Simulation summary

When the (001) surface of LuBiO4 (P2/c) (10.8 Å film) is calculated with r2SCAN+SOC (remark: doubtful: it includes the strain energy of another functional's geometry), the surface energy is 1.2 J/m2.
When the neutral $\mathrm{Ir_{Zr}}$ defect in Al$_{3}$CoIrNiZr$_{3}$ (P3) (relative to the pure elements, supercell of 27 atoms) is calculated with DFT-PBEsol, the defect formation enthalpy ΔH$_{f}$ is 1.5 eV.
When O$_{4}$PbSr$_{3}$ (Pm$\bar{3}$m) is calculated with DFT-PBEsol, the m$_{h}$* (harmonic average over directions) is 0.159 m_0, the modulus of rigidity (Hill average) is 53.97 GPa, the VRH-averaged elastic modulus E is 136.4 GPa, the maximum zone-centre vibrational frequency of the computational cell is 276.5 1/cm, the Hill-averaged Poisson ratio is 0.264 and the polycrystalline P-wave velocity is 5.064 km/s.
When the $\mathrm{Bi_{Sn}}$ defect in Ge$_{2}$N$_{4}$Sn (I$\bar{4}$2d) (1 out of 4) is calculated with mBEEF, the M$_{tot}$ per cell is 0.926 Bohr magnetons and the largest atomic spin magnetic moment is 0.147 Bohr magnetons.
When BaLi$_{2}$SiTe$_{4}$(100) surface (I$\bar{4}$2m) (d$_{slab}$ = 11.2 Å) is calculated with DFT (LDA), the CBM depth below vacuum is 4.4 eV.
We ran DD-PBE0 on AcYTl2Se4 (P2/m) and found that its calculated widest gap in the density of states around E$_{F}$ is 2.185 eV and its calculated energy gap between occupied and unoccupied states is 2.185 eV.
When the (110) surface of Sc3CuO (Cmcm) (9.4 Å film) is calculated with DFT-r2SCAN, the mean density of states in a window of roughly ±0.2 eV centred on E$_{F}$ is 0.847 states/eV per atom.
We ran DFT-HSE06 on rock-salt cerium monoxide(110) surface (d$_{slab}$ = 12.2 Å) and found that its work function φ is 2.3 eV.